DFT results

formula & case & functional & remark & result \\
\hline
β-gallia & Ga vacancy, on the Ga site with 4 O neighbours at a mean 1.84 Å, net spin 2 μB at charge -1 and 1 μB at charge -2, in a metastable form at charge -1 & DD-r2SCAN & one charge is never the lowest (negative U); such values missed their lab check & relaxation energy (charge -1, from the geometry of charge -2) 1.35 eV; Huang Rhys factor (charge -1, from the geometry of charge -2) 33; effective phonon energy (charge -1, along the -1/-2 configuration coordinate) 36 meV; relaxation energy (charge -2, from the geometry of charge -1) 1.47 eV; Huang Rhys factor (charge -2, from the geometry of charge -1) 33; effective phonon energy (charge -2, along the -1/-2 configuration coordinate) 41 meV \\
gaseous c-C4F6 & name: hexafluorocyclobutene & ωB97M-V//ωB97X-D3(BJ) & - & change in the cation's energy on relaxing from the neutral's geometry -0.54 eV \\
formation of Br* and H* from HBr* on the Si-terminated (021) plane of C49-type TiSi2 (axis convention a < c < b) & - & RPBE//rev-vdW-DF2 & - & activation barrier from the adsorbed reactant 0.08 eV; energy of the transition state relative to the gas-phase reactant 0.10 eV \\
self-trapped holes (a peroxide at charge +2) in amorphous In2O3 & on atoms within a few Å of an O site at the top of the valence band, originally bonded to In at 2.03 Å, In at 2.07 Å, In at 2.07 Å & DD-PBE0 & a learned potential made the glass; not checked against measurements, and a related check on crystals missed; a single hole may be bound too weakly; one site in one model & effective correlation energy U -0.90 eV \\
rutile-phase TiO2 containing 1 N and 1 F in place of O atoms per 16 formula units & lowest arrangement found, stress-free, space group Fmm2, the ideal rutile cell's axes a ≤ b & LDA & not checked against measurements; functionals disagree on how polar it is; the cell is polar, so this may be a frozen ferroelectric's response; undoped rutile TiO2 comes out much too soft; includes local shifts around the defects & ionic polarization from formal charges 3.7 μC/cm² \\
gaseous Ru(C6H6)(dmbd) & dmbd: 2,3-dimethylbutadiene & PBE0-D3(BJ) & - & dipole moment 1.78 D; HOMO energy -5.32 eV; calculated HOMO-LUMO gap 5.04 eV; zero-point energy 647.3 kJ/mol; standard entropy at 298 K 455 J/(mol K); harmonic wavenumber of the strongest infrared band 3038 cm-1 \\
chain-C6 adsorbed on Ru(0001) & chain-C6: a chain of bare carbon atoms & optB88-vdW//rev-vdW-DF2 & the same calculation in rev-vdW-DF2 missed its lab check & formation energy (against CH4(g) and H2(g)) 9.26 eV \\
europium-doped HfO2 in the polar Pca2_1 phase, Eu on 6.25% of cation sites with compensating V_O on 1.56% of O sites & stress-free, one quasi-random Hf30Eu2O63 cell & LDA & not checked against measurements & lattice constant a 5.201 Å; lattice constant b 4.997 Å; lattice constant c 5.031 Å \\